DFT results

| compound | theory | remark | result |
|---|---|---|---|
| β-gallia-type Ga2O3(010) covered by Pd(001) | r²SCAN+rVV10 | - | equilibrium interfacial distance d_0 1.77 Å |
| P-3m1 ZrS2(0001)/I-42d MgGeP2(110) stack | r²SCAN+rVV10 | - | interfacial work of separation 0.32 J m⁻²; shortest nearest-neighbour distance across the interface 2.40 Å; interfacial dipole energy 0.24 eV |
| Fm-3m TaC(100) on P63/mmc Ti(10-10) | r²SCAN+rVV10 | - | interfacial work of separation 3.78 J m⁻²; shortest nearest-neighbour distance across the interface 2.07 Å; contact potential difference -0.33 eV |
| Ni2B(101) covered by Ta(110) | r²SCAN+rVV10 | - | equilibrium interfacial distance d_0 1.85 Å |
| In0.875Al0.0625Ga0.0625P–InGaAs (In fraction 0.8125) heterointerface, coherently strained to (001)-oriented InP | HSE06 + SOC | - | conduction band offset E_c(In0.8125Ga0.1875As) − E_c(In0.875Al0.0625Ga0.0625P) -0.512 eV; valence band offset E_v(In0.875Al0.0625Ga0.0625P) − E_v(In0.8125Ga0.1875As) -0.523 eV; calculated energy gap of In0.875Al0.0625Ga0.0625P 1.456 eV; calculated energy gap of In0.8125Ga0.1875As 0.421 eV |
| P-3m1 BaMg2Sb2(10-11)/Cmce BaSiN2(010) stack | r²SCAN+rVV10 | - | interfacial work of separation 0.74 J m⁻²; shortest nearest-neighbour distance across the interface 2.22 Å; interfacial dipole energy 2.35 eV |
| GaSb–In0.6875Ga0.3125As0.4375Sb0.5625 heterointerface, coherently strained to (001)-oriented GaSb | HSE06 + SOC | - | conduction band offset E_c(In0.6875Ga0.3125As0.4375Sb0.5625) − E_c(GaSb) -0.573 eV; valence band offset E_v(GaSb) − E_v(In0.6875Ga0.3125As0.4375Sb0.5625) 0.117 eV; calculated energy gap of GaSb 0.589 eV; calculated energy gap of In0.6875Ga0.3125As0.4375Sb0.5625 0.133 eV |
| Nb4N5/GaAs(100) stack | r²SCAN with HSE06 band edges | this method failed its lab check | Schottky barrier Φ_n 0.56 eV; Schottky barrier Φ_p 0.67 eV |